Calculated properties

Sm2ZnIn (P4/mmm)
functional: r²SCAN
enthalpy of formation: -0.46 eV per atom

ScTi2TaO8 (I-4m2)
functional: LDA
remark: doubtful: it includes the strain energy of another functional's geometry
enthalpy of formation: -3.35 eV per atom

KBa2PO (P4/mmm)
functional: GGA-PBEsol
enthalpy of formation: -1.41 eV per atom

KCdYF6 (P312)
functional: r²SCAN
enthalpy of formation: -3.41 eV per atom